Calculated properties

TlAuI6 [C2/m, No. 12], (010) surface plane, 11.2-Å-thick slab by DFT-PBEsol => ionisation energy 5.78 eV
CaAu5GaGe [Imm2, No. 44] by SevenNet-0 (machine-learned potential) => highest zone-center phonon frequency of the computed cell 191.8 cm⁻¹
NaSrLaBr6 [P3, No. 143] by DD-PBE0 => calculated largest spacing between adjacent energy levels near the Fermi level 6.084 eV, calculated energy gap between occupied and unoccupied states 6.084 eV
SbVO4 [Pbcn, No. 60] by DFT-PBEsol => atomic volume 12.9 Å³ per atom
MgLaRu [P31m, No. 157], neutral lanthanum vacancy, 27-atom supercell by r²SCAN+D3(BJ)-ATM => average DOS within approximately ±0.4 eV of the Fermi level 0.531 states/eV per atom
TaWReS6 [Cm, No. 8] by r²SCAN+D3(BJ) => avg. interlayer spacing 6.190 Å
Mg9La16Y2 [Cm, No. 8], long dopant–dopant distance by HISS => average DOS within approximately ±0.4 eV of the Fermi level 0.930 states/eV per atom
ScAuGa [P6_3/mmc, No. 194], (11-20) surface plane, 4.4-Å-thick slab by DFT-r2SCAN => average DOS within approximately ±0.2 eV of the Fermi level 0.796 states/eV per atom
Ba4Cd4P4Br3Cl [R3m, No. 160] by r²SCAN+D3(BJ) => calculated VBM–CBM gap 1.68 eV
BaVNiP2 [I-4m2] by DFT-PBEsol => ΔH_f -0.94 eV atom⁻¹
V2Pt3 [I4/mmm, No. 139], neutral platinum antisite on the vanadium site, 25-atom supercell by r²SCAN+SOC => average DOS within approximately ±0.4 eV of the Fermi level 0.829 states/eV per atom
TaNb3S10 [P1, No. 1] by GW (G0W0@PBE) => calculated VBM–CBM gap 0.93 eV
Sc3Ir2Co [Cmmm], (010) surface, 6.7 Å film by PBEsol+DMFT => maximum PM-phase persistent d-shell moment 0.750 μB, max. instantaneous d moment 1.534 μB, mass enhancement m*/m 1.771
YCuO3 [Pbcm, No. 57], sulfur replacing oxygen (next to 2 Cu), sublattice concentration 1/24 by DFT-PBEsol => substitutional energy 2.15 eV
LaTaSi3 [P63/mmc], (11-20) surface, 12.4 Å film by optB88-vdW (remark: doubtful: it includes the strain energy of another functional's geometry) => surface energy 1.71 J/m2
PtCu3 [Pm-3m], Sb substituting for Cu, 1 in 24 by r²SCAN+SOC => substitutional energy -0.18 eV
La2SeSTe4 [Amm2, No. 38], 2D sheet, 2-layer stack by rVV10 => average DOS within approximately ±0.2 eV of the Fermi level 0.190 states/eV per atom
HfTi2VSe8, iodine replacing selenium (next to 1 Hf and 2 Ti) in a sheet, sublattice concentration 1/16 by DFT-HSE06 (remark: doubtful: the cells may be in different spin or electronic states, so their differences needn't come from the stated change) => cell spin magnetic moment 4 μB, largest on-site spin moment 1.867 μB
Ba2SrAg [Pnma, No. 62], (100) surface plane, 8.5-Å-thick slab by DFT-HSE06 => calculated VBM–CBM gap 0.00 eV
Ga3AlN4 [Fmm2, No. 42], indium replacing aluminum, sublattice concentration 1/4 by r²SCAN+D3(BJ) (remark: doubtful: it includes the strain energy of another functional's geometry) => substitutional energy 3.56 eV
SnSiO3 [R-3] by DFT-HSE06 => calculated largest spacing between adjacent energy levels near the Fermi level 3.095 eV, calculated energy gap between occupied and unoccupied states 3.095 eV
lanthanum yttriate [P-6m2, No. 187] by PBE0 => atomic volume 20.5 Å³ per atom
metallic lithium, (0001)-oriented film, thickness: approx. 15 Å by DFT-HSE06 => workfunction 3.23 eV
Ti2In5 [P4/mbm, No. 127], zirconium replacing titanium, 25% Zr doping by DFT-HSE06 => average DOS within approximately ±0.4 eV of the Fermi level 0.479 states/eV per atom
Si2GeSn [P1], neutral Cu interstitial, 32-atom cell, from the pure elements by DFT-r2SCAN => E_form 1.25 eV
Li2TlI2Cl [I-42m, No. 121] by DFT-HSE06 => calculated VBM–CBM gap 3.67 eV
KNaCu2Te2 [P-3m1, No. 164], (11-20) surface plane, 8.8-Å-thick slab by SCAN+rVV10 => electron affinity 2.56 eV
Nb5Te [Cmmm, No. 65], (010) surface plane, 20.6-Å-thick slab by DFT-HSE06 (remark: doubtful: it includes the strain energy of another functional's geometry) => surface energy 3.04 J/m2
HfSnS2Te2 [P3m1, No. 156], neutral tin antisite on the hafnium site, 24-atom host supercell, chemical potentials taken from the elemental phases by r²SCAN+D3(BJ) => E_form 3.55 eV
ilmenite NiTiO3 [R-3], (11-20) surface, 10.0 Å film by LDA+U (remark: not the ground state) => ionisation energy 6.82 eV
Ba4SrAu2O8 [I4/mmm, No. 139] by SevenNet-l3i5+D3(BJ) (machine-learned potential) (remark: doubtful: the cell and its end members may not have kept one structure) => mixing energy relative to Ba5Au2O8 and Sr5Au2O8 in the I4/mmm structure 29.42 meV atom⁻¹
InSn5, (010)-oriented film, thickness ≈ 14 Å, indexed as {110} in the underlying tetragonal cell, Si substituted for the outermost Sn by DFT-r2SCAN => calculated VBM–CBM gap 0.00 eV